Simulation summary

monoclinic ZrO2 (space group P21/c), interstitial Zr, charge +1, spin 1/2, about C1 symmetry, nucleus: Zr with 7 O at 2.05 to 2.28 Å, 5.32 Å from the atom with the most spin
functional: r²SCAN on HSE06 geometries
remark: hardly checked against measurements for such a metal; much of the isotropic part may be the PAW potential's error; the isotropic part is numerically unsure by about 3 MHz; the orbital term is left out, and may be large; the isotropic part lacks core polarization; in a test radical the isotropic part was over 25% off the all-electron value
isotropic hyperfine parameter a for zirconium-91: -5.83 MHz

hafnium zirconate (space group Pc), N_O center, polar orthorhombic phase, Hf and Zr in alternate (001) planes, charge +2, spin 1/2, on the O site with 2 Hf and 1 Zr at a mean 2.11 Å, about C1 symmetry, nucleus: Zr with 7 O at 2.02 to 2.45 Å, 3.25 Å from the atom with the most spin
functional: DFT-HSE06
remark: the isotropic part is numerically unsure by about 3 MHz; the isotropic part lacks core polarization
isotropic hyperfine parameter a for zirconium-91: -13.3 MHz